Computed values

With r²SCAN on HSE06 geometries, we obtain for the (N$_{\mathrm{O}}$–V$_{\mathrm{Y}}$) defect complex in cubic yttrium oxide (charge -3, spin 1/2, on the Y site with 6 O at a mean 2.28 Å, about C1 symmetry, nucleus: Y with 1 N at 2.23 Å and 5 O at 2.23 to 2.43 Å, 2.23 Å from the atom with the most spin) (remark: the isotropic part lacks core polarization) an isotropic hyperfine constant a of yttrium-89 of 10.6 MHz and an A$_{dip}$(⁸⁹Y) (A∥ = A$_{iso}$ + 2A_dip) of -0.58 MHz.

With r²SCAN on HSE06 geometries, we obtain for an Y$_{\mathrm{Hf}}$ center in HZO in Pc (polar orthorhombic phase, Hf and Zr in alternate (001) planes, charge +1, spin 1, about C1 symmetry, nucleus: Y with 7 O at 2.15 to 2.40 Å, part of the defect, 4.63 Å from the atom with the most spin) (remark: a lower, rearranged state exists; the defect's images may have set the spin's place; the isotropic part lacks core polarization) an isotropic hyperfine constant a of yttrium-89 of -1.09 MHz and an A$_{dip}$(⁸⁹Y) (A∥ = A$_{iso}$ + 2A_dip) of -0.57 MHz.